Calculated properties

a-InGaO (In:Ga = 2:1), Ga atom (bonded to 5 O; 2.37 Å from the defect) at an O vacancy holding two H (charge +2; as one H on metal and a hydroxyl; the missing O was bonded to 1 In and 2 Ga; nearest metals Ga at 1.8 Å, Ga at 2.0 Å, In at 2.6 Å, In at 3.3 Å and In at 3.3 Å)
functional: LAK on r2SCAN geometries
remark: such values missed their lab check; a learned potential made the glass; includes a lasting rearrangement of the glass
gallium-71 quadrupolar coupling C_Q: -20.6 MHz

a-InGaZnO (In:Ga:Zn = 2:3:1), Ga atom (bonded to 5 O at 1.89 to 2.13 Å), melt-quench model no. 5, without defects
functional: r²SCAN
remark: such values missed their lab check; a learned potential made the glass
gallium-71 quadrupolar coupling C_Q: 9.0 MHz
electric-field-gradient (EFG) asymmetry η: 0.52

non-crystalline InGaZnO4, Ga atom (bonded to 4 O; 3.61 Å from the defect) at interstitial H (charge -1; as H on metal; nearest metals Ga at 1.7 Å, Zn at 1.7 Å, Zn at 2.7 Å, Ga at 3.3 Å and Ga at 3.3 Å)
functional: r²SCAN
remark: such values missed their lab check; a learned potential made the glass; usually not the lowest form at this charge; includes a lasting rearrangement of the glass
gallium-71 quadrupolar coupling C_Q: 24.9 MHz
electric-field-gradient (EFG) asymmetry η: 0.59

a-InGaO (In:Ga = 1:5), Ga atom (bonded to 5 O; 3.17 Å from the defect) at an O vacancy holding one H (charge -1; as H on metal; the missing O was bonded to 1 In and 2 Ga; nearest metals Ga at 1.6 Å, In at 1.7 Å, Ga at 2.2 Å, Ga at 3.3 Å and In at 3.4 Å)
functional: LAK on r2SCAN geometries
remark: such values missed their lab check; a learned potential made the glass; metals trap two of the electrons, and in HSE06 such forms are almost never as stable as charge +1; includes a lasting rearrangement of the glass
gallium-71 quadrupolar coupling C_Q: 9.7 MHz

non-crystalline Ga2O3, Ga atom (bonded to 4 O; 2.66 Å from the defect) at an O vacancy (charge +2; the missing O was bonded to 3 Ga; nearest metals Ga at 2.4 Å, Ga at 2.5 Å, Ga at 2.7 Å, Ga at 3.1 Å and Ga at 3.7 Å)
functional: r²SCAN
remark: such values missed their lab check; a learned potential made the glass; includes a lasting rearrangement of the glass
gallium-71 quadrupolar coupling C_Q: -13.7 MHz
electric-field-gradient (EFG) asymmetry η: 0.22

a-GaZnO (Ga:Zn = 1:2), Ga atom (bonded to 4 O; 2.46 Å from the defect) at interstitial H (charge +1; as a hydroxyl; nearest metals Zn at 2.3 Å, Zn at 2.4 Å, Ga at 2.5 Å, Zn at 2.5 Å and Zn at 2.5 Å)
functional: LAK on r2SCAN geometries
remark: such values missed their lab check; a learned potential made the glass
gallium-71 quadrupolar coupling C_Q: -12.4 MHz

amorphous In-Ga oxide (In:Ga = 1:1), Ga atom (bonded to 5 O at 1.82 to 2.10 Å), defect-free, quenched sample 6
functional: r²SCAN
remark: such values missed their lab check; a learned potential made the glass
gallium-71 quadrupolar coupling C_Q: -16.5 MHz
electric-field-gradient (EFG) asymmetry η: 0.15

amorphous In-Ga oxide (In:Ga = 1:2), Ga atom (bonded to 4 O; 3.39 Å from the defect) at interstitial H (charge -1; as H on metal; nearest metals Ga at 1.7 Å, In at 1.9 Å, Ga at 3.0 Å, Ga at 3.3 Å and In at 3.3 Å)
functional: HSE06 on r2SCAN geometries
remark: such values missed their lab check; a learned potential made the glass; usually not the lowest form at this charge
gallium-71 quadrupolar coupling C_Q: 18.7 MHz

a-GaZnO (Ga:Zn = 5:1), Ga atom (bonded to 4 O at 1.81 to 1.86 Å) (the 3rd highest in coupling of 3 such), melt-quench model no. 8, without defects
functional: HSE06 on r2SCAN geometries
remark: such values missed their lab check; a learned potential made the glass
gallium-71 quadrupolar coupling C_Q: -9.8 MHz

a-InGaZnO (In:Ga:Zn = 3:1:1), Ga atom (bonded to 4 O; 3.53 Å from the defect) at an O vacancy (charge 0; the missing O was bonded to 2 In and 1 Ga; nearest metals In at 1.4 Å, Ga at 1.8 Å, In at 2.9 Å, In at 3.3 Å and Zn at 3.5 Å)
functional: r²SCAN
remark: such values missed their lab check; a learned potential made the glass; includes a lasting rearrangement of the glass
gallium-71 quadrupolar coupling C_Q: -14.9 MHz
electric-field-gradient (EFG) asymmetry η: 0.45

a-GaZnO (Ga:Zn = 1:1), Ga atom (bonded to 5 O; 3.95 Å from the defect) at interstitial H (charge -1; as a hydroxyl; nearest metals Zn at 2.4 Å, Ga at 2.5 Å, Ga at 2.6 Å, Zn at 2.7 Å and Ga at 3.0 Å)
functional: r²SCAN
remark: such values missed their lab check; a learned potential made the glass; metals trap two of the electrons; includes a lasting rearrangement of the glass
gallium-71 quadrupolar coupling C_Q: -17.2 MHz
electric-field-gradient (EFG) asymmetry η: 0.73

amorphous In-Ga oxide (In:Ga = 3:1), Ga atom (bonded to 5 O at 1.86 to 2.04 Å), defect-free, quenched sample 5
functional: r²SCAN
remark: such values missed their lab check; a learned potential made the glass
gallium-71 quadrupolar coupling C_Q: 7.7 MHz
electric-field-gradient (EFG) asymmetry η: 0.52